We ran r2SCAN+rVV10 on the reaction O-H* + B(OEt)3 → O-B(OEt)2* + EtOH (first ligand exchange) on hydroxylated α-Al2O3(0001) slab carrying 15.3 bridging OH groups per square nanometre (calculated in a cell of 1.37 square nanometers) and found that its E_HOMO − E_vac of the slab after the reaction step with any gaseous product removed is -5.19 eV, its vacuum-referenced LUMO level of the slab after the step and desorption of any gaseous product is -0.38 eV and its Δμz per cell (z outward, surface after the step minus surface before, any gaseous product removed) is 0.28 e Å.
When the etch step *ZrF3 + HF(g) → *ZrF3-F + H (on 1 F) (HF splitting its H-F bond; once the site has reacted with 3 HF) on bare monoclinic ZrO2(001) (1.07 nm² cell) is calculated with r2SCAN+rVV10 (remark: the surface is metastable, as it has a lower form), the vacuum-referenced highest occupied eigenvalue of the slab prior to the step is -7.24 eV, the lowest unoccupied orbital energy of the initial slab on the absolute vacuum scale is -3.25 eV and the difference in outward supercell dipole between the transition state and the starting surface (TS minus surface) is 0.06 e Å.
We ran r2SCAN+rVV10 on a neutral P atom on Si's site in clean Si(001)-2×1, strained by +1.5% in its plane (calculated in a cell of 2.44 square nanometers) (remark: its k-points omit Γ, so the gap may be too wide; the reference's carrier lies at the surface, so it depends on that one's depth) and found that its HOMO energy of the slab with P in the top atomic layer vs. vacuum is -5.27 eV, its lowest empty level of the slab with P in the surface atomic layer, with respect to the vacuum level is -4.82 eV, its E_HOMO of the slab with P in the second atomic layer, referenced to the vacuum level is -5.11 eV and its lowest unoccupied state of the slab with P in the second layer from the surface, relative to E_vac is -4.86 eV.
When the reaction GeH3(g) + H* → GeH4(g) (abstraction by a radical) at a surface Ge atom next to Ge on hydrogen-terminated Si(001)-2×1 surface (calculated in a cell of 2.36 square nanometers) is calculated with r2SCAN+rVV10 (remark: its k-points omit Γ, so the gap may be too wide), the position of the slab's highest filled level on the vacuum scale prior to the reaction step is -5.38 eV, the position of the initial slab's lowest empty electronic state relative to E_vac is -3.39 eV, the E_HOMO − E_vac of the slab after the reaction step with any gaseous product removed is -5.12 eV and the vacuum-referenced LUMO level of the slab after the step and desorption of any gaseous product is -4.11 eV.
When the reaction N-H* + BEt3 → N-BEt2* + C2H6 (first ligand exchange) on β-Si3N4(0001) with 6.0 NH2 and 6.0 NH per nm² (1.50 nm² cell) is calculated with r2SCAN+rVV10, the E_HOMO − E_vac of the slab after the reaction step with any gaseous product removed is -4.59 eV, the vacuum-referenced LUMO level of the slab after the step and desorption of any gaseous product is -0.69 eV and the Δμz per cell (z outward, surface after the step minus surface before, any gaseous product removed) is -0.29 e Å.
When the etch step Cl(g) → Cl (on the site's own Si), with the surface's Ge-Si parted (the first reaction of Cl• near the Si-Si back bond of (*Ge)(*Si)SiCl2; once the site has reacted with 1 Cl2; Ge in place of one of the site's Si neighbours) on Si(100)-(2×1):Cl with one Cl per dimer atom (computational cell spanning 1.18 nm² in the surface plane) is calculated with r2SCAN+rVV10 (remark: includes the strain of a crowded layer; its k-points omit Γ, so the gap may be too wide), the vacuum-referenced highest occupied eigenvalue of the slab prior to the step is -6.11 eV and the lowest unoccupied orbital energy of the initial slab on the absolute vacuum scale is -4.62 eV.
When the reaction O-H* + O-GeMe3* → (O)2GeMe2* + CH4 (later ligand exchange; following O-H* + GeMe4 → O-GeMe3* + CH4; the grafted Ge is bonded to one O of the surface) on a-SiO2 (4.1 OH/nm²) (calculated in a cell of 1.45 square nanometers) is calculated with r2SCAN+rVV10 (remark: one patch of a glass that a learned potential made), the position of the slab's highest filled level on the vacuum scale prior to the reaction step is -7.37 eV, the position of the initial slab's lowest empty electronic state relative to E_vac is -1.54 eV and the transition-state shift in the cell's outward dipole with respect to the surface before the reaction step is 0.67 e Å.
We ran r2SCAN+rVV10 on the etch step (*C)3Si• + BCl3(g) → (*C)3SiCl + BCl2(g) (the dangling bond taking Cl from BCl3) on 4H-SiC(0001) with a single hydrogen atom chemisorbed on each first-layer Si atom (computational cell spanning 0.98 nm² in the surface plane) (remark: on the hexagonally stacked one of this polytype's two terraces) and found that its vacuum-referenced highest occupied eigenvalue of the slab prior to the step is -5.37 eV, its lowest unoccupied orbital energy of the initial slab on the absolute vacuum scale is -3.63 eV and its difference in outward supercell dipole between the transition state and the starting surface (TS minus surface) is -0.33 e Å.
We ran r2SCAN+rVV10 on the reaction N2H4 → NHNH2* + H* (dissociative adsorption) on bare monoclinic HfO2(-111) (1.31 nm² cell) and found that its position of the slab's highest filled level on the vacuum scale prior to the reaction step is -6.86 eV, its position of the initial slab's lowest empty electronic state relative to E_vac is -2.34 eV and its transition-state shift in the cell's outward dipole with respect to the surface before the reaction step is 0.46 e Å.
We ran r2SCAN+rVV10 on the etch step (*N)(*O)2Si(NH2) + H2O(g) → (*N)(*O)2Si(OH) + NH3(g) (H2O replacing NH2) on amorphous Si2N2O with NH2, OH and NH surface densities of 1.7, 3.4 and 3.4 nm⁻², respectively (cleavage of the 1.71 Å bond of the Si initially coordinated by O at 1.63 and 1.64 Å and N at 1.71 and 1.72 Å, cell area 1.18 nm²) (remark: its edge-sharing tetrahedra may be unusually reactive; one patch of a glass that a learned potential made; one site of one small amorphous model; the surface is metastable, as it has a lower form) and found that its E_HOMO − E_vac of the slab (after the step, any gaseous product desorbed) is -6.00 eV, its E_LUMO − E_vac of the slab (after the step, any gaseous product desorbed) is -1.53 eV and its Δμ per cell along the outward normal (final minus initial surface, any gaseous product removed) is -0.26 e Å.
We ran r2SCAN+rVV10 on the etch step *GeF + HF(g) → *GeF-F + H (on 1 O) (HF splitting its H-F bond; once the site has reacted with 1 HF) on bare rutile GeO2(110) (1.07 nm² cell) (remark: sensitive to the slab's thickness) and found that its vacuum-referenced highest occupied eigenvalue of the slab prior to the step is -8.20 eV and its lowest unoccupied orbital energy of the initial slab on the absolute vacuum scale is -5.90 eV.
We ran r2SCAN+rVV10 on the reaction SiH(NMe2)3 → SiH(NMe2)2* + NMe2* (dissociative adsorption) on bare anatase TiO2(101) (1.16 nm² cell) and found that its position of the slab's highest filled level on the vacuum scale prior to the reaction step is -7.86 eV, its position of the initial slab's lowest empty electronic state relative to E_vac is -4.97 eV and its transition-state shift in the cell's outward dipole with respect to the surface before the reaction step is 0.31 e Å.
When the etch step *NH + HCl(g) → Cl (on 1 Ga) + *NH-H (HCl splitting its H-Cl bond; once the site has reacted with 1 HCl) on bare GaN(10-10) (0.99 nm² cell) is calculated with r2SCAN+rVV10, the vacuum-referenced highest occupied eigenvalue of the slab prior to the step is -6.34 eV, the lowest unoccupied orbital energy of the initial slab on the absolute vacuum scale is -4.35 eV, the E_HOMO − E_vac of the slab (after the step, any gaseous product desorbed) is -6.67 eV and the E_LUMO − E_vac of the slab (after the step, any gaseous product desorbed) is -4.63 eV.